Calculations on sphalerite ZnSe (at 1 GPa) with PBEsol yield a theoretical direct band gap of 1.291 eV. When ZnSe (zincblende, F-43m) at ambient pressure is measured, the band gap is 2.7 eV (298 K).

Calculations on Cu3OI in Pm-3m with PBEsol yield a Poisson's ratio from the Hill-averaged bulk and shear moduli of 0.461, a v$_L$ (polycrystal) of 3.911 km s⁻¹, a speed of sound (shear waves, polycrystal) of 1.050 km s⁻¹ and an elastic Debye temperature θ$_D$ of 146.1 K.

With PBEsol, we obtain for CdGeP$_2$ chalcopyrite an elastic Debye temperature θ$_D$ of 334.0 K. When it is measured, the Debye temperature is 340 K (chalcopyrite).

Calculations on cubic Ag$_3$CuI$_4$ in P-43m with vdW-DF yield a volume per atom of 37.5 Å^3/atom.